K3LaY2Te6 in C2/m, #12 | r2SCAN+rVV10 | electron effective mass along b: 0.48 m_e | electron effective mass along [100]: 0.48 m_e | effective electron mass along c*: 0.72 m_e